Computed values

| formula | case | method | remark | bond dissociation energy at 0 K [eV] |
|---|---|---|---|---|
| the gas-phase dissociation HfClBr3 → HfBr3 + Cl | - | B2GP-PLYP-D3(BJ)//ωB97X-D3(BJ) | not checked against measurements | 5.26 |
| gas-phase ZnF homolysis to Zn and F | - | ωB97M-V//ωB97X-D3(BJ) | not checked against measurements | 2.89 |
| gas-phase dissociation InH2(SMe) → InH2 + SMe | - | PBE0-D3(BJ)//ωB97X-D3(BJ) | not checked against measurements | 3.04 |
| gas-phase dissociation SiH3(CH2tBu) → SiH2(CH2tBu) + H | - | PBE0-D3(BJ)//ωB97X-D3(BJ) | not checked against measurements | 3.70 |
| gas-phase dissociation Al(iPr) → Al + iPr | - | B2GP-PLYP-D3(BJ)//ωB97X-D3(BJ) | not checked against measurements | 2.52 |
| Cl atom loss from gaseous AsCl2 to form AsCl | - | CCSD(T)//ωB97X-D3(BJ) | not checked against measurements | 3.07 |
| the gas-phase dissociation IrBr(CO)3 → IrBr(CO)2 + CO | - | ωB97M-V//ωB97X-D3(BJ) | not checked against measurements | 1.52 |
| the gas-phase dissociation CF3COOH → CF3CO2 + H | parent molecule: trifluoroacetic acid | PBE0-D3(BJ)//ωB97X-D3(BJ) | not checked against measurements | 4.59 |